one-shot HSE06 on r²SCAN+rVV10 orbitals and geometries predicts that a free-standing (101) film of 5 cation layers cut from tetragonal (P42/nmc) HfO2 (indexed on a 3.6 × 3.6 × 5.2 Å cell, with 1 HF taken up on each face per 45 Å² cell) (remark: not checked against measurements) has a surface energy (mean of both faces, relative to the crystal and free HF at 0 K) of 0.39 J m-2, a formation energy relative to monoclinic P21/c bulk and gas-phase HF at 0 K of 264.0 meV per cation, a bulk energy difference ΔE, parent phase minus monoclinic (P21/c) phase of 155.5 meV per cation and a total-energy change on adsorption per HF added to the pristine slab (negative if stabilizing) of -2.271 eV.
one-shot HSE06 on r²SCAN+rVV10 orbitals and geometries gives an isolated slab with 6 metal-atom layers built from bulk P42/nmc ZrO$_{2}$ in the (110) orientation (indexed on a 3.6 × 3.6 × 5.2 Å cell, with 2 × (O added as a peroxide) on each face per 26 Å² cell) (remark: not checked against measurements) a surface energy (mean of both faces, relative to the crystal and free O2 at 0 K) of 2.00 J m-2, a formation energy relative to monoclinic P21/c bulk and gas-phase O$_{2}$ at 0 K of 647.3 meV per cation, a bulk energy difference ΔE, parent phase minus monoclinic (P21/c) phase of 96.6 meV per cation, an energy of the peroxide-bearing film minus that of the bare film and the O$_{2}$ consumed, per added O of 0.178 eV and an IP − IP_bare (each from the bulk valence band edge and averaged over both faces) of 0.34 eV.
LDA on r²SCAN+rVV10 geometries predicts that a freestanding (100)-oriented Hf$_{0.5}$Zr$_{0.5}$O$_{2}$ thin film 5 cation layers thick, cut from the ferroelectric orthorhombic Pca2_1 phase (polar axis c, Hf and Zr in alternate planes, bare) (remark: not checked against measurements) has a surface energy (mean of both faces) of 1.81 J m-2, an energy above the bulk monoclinic (P21/c) polymorph of 620.0 meV per cation, a bulk energy difference ΔE, parent phase minus monoclinic (P21/c) phase of 43.3 meV per cation and a vacuum level on the side the polarization points toward minus that on the opposite side of -0.11 eV.
PBEsol on r²SCAN+rVV10 geometries predicts that a freestanding rutile-type TiO$_{2}$ (P42/mnm) nanosheet with (001) faces and a thickness of 10 cation layers (2×2 cell, with 4 H2O taken up on each face per 84 Å² cell) (remark: the same calculation in r2SCAN+rVV10 missed its lab check) has a surface energy (mean of both faces, relative to the crystal and free H2O at 0 K) of 0.29 J m-2 and a total-energy change on adsorption per H$_{2}$O added to the pristine slab (negative if stabilizing) of -1.347 eV.
one-shot HSE06 on r²SCAN+rVV10 orbitals and geometries predicts that an unsupported GaN(100) film (NaCl structure, Fm-3m, 5 cation layers) (bare) (remark: not checked against measurements) has a surface energy (mean of both faces) of 1.02 J m-2, a total energy minus that of bulk wurtzite (B4, P63mc) of 1199.2 meV per cation and an energy of the crystal that it was cut from relative to the bulk wurtzite (P63mc) phase of 971.7 meV per cation.
RPBE//rev-vdW-DF2 gives a (10$\bar{1}$1)-oriented surface of VSi$_{2}$ in P6$_{2}$22 (outer planes as cut: VSi/Si/Si2/Si at depths of 0.0/0.5/1.1/1.7 Å) (remark: not checked against measurements) a surface energy (at mid-range chemical potentials) of 2.04 J m-2.
PBEsol predicts that the (320) surface of NiAl in Pm-3m (unreconstructed, vicinal to (110), lowest-energy edge termination in PBEsol at midway chemical potentials, whose least coordinated atom is Al with 8 neighbours, with 0.5 more Al atoms per period than the crystal and its terraces would have) (remark: not checked against measurements) has a surface energy (chemical potentials midway between the pure elements' limits) of 1.94 J m-2.